DFT results

We ran PET-OMAD-S (machine-learned potential) on KLiTe [P63/mmc] (remark: without LO-TO splitting) and found that its top zone-centre optical mode is 337 cm⁻¹. When Mg₂Cd₃Se₅ [No. 119] (under biaxial strain of -0.5% in the (001) plane) is calculated with PBEsol (remark: without LO-TO splitting), the top zone-centre optical mode is 313 cm⁻¹.